compound; case; theory; fraction of the vertically ionized orbital outside the occupied free-atom shells [%]; hole-orbital RMS radius (vertical ionisation) [Å]
gaseous GeMe3(SiCl3); name: trimethyl(trichlorosilyl)germane; ωB97M-V//ωB97X-D3(BJ); 4; 2.3